DFT results

Calculations on BaLaAgS3 in Cmcm, orthorhombic with DFT-PBEsol yield an electron effective mass m* of 0.87 m0.
Calculations on K2BaW2O8 in R-3m, rhombohedral with r²SCAN-L (remark: doubtful) yield an electron effective mass m* of 2.54 m0.